Calculated properties

EAM (force field) gives FeCoPtNi (space group Pmmm, orthorhombic) a bulk modulus of 185 GPa. Experiment gives unstrained TiO2 (anatase, I41/amd) a hole mass of 0.8 m_e (298 K). vdW-DF-cx gives TiO2-II (+3% biaxial strain in the (010) plane, other dimensions held) a hole mass (harmonic mean over directions) of 1.659 m_e, an energy relative to the unstrained cell of 28.84 meV/atom and a mean in-plane stress, positive in tension of 14.26 GPa.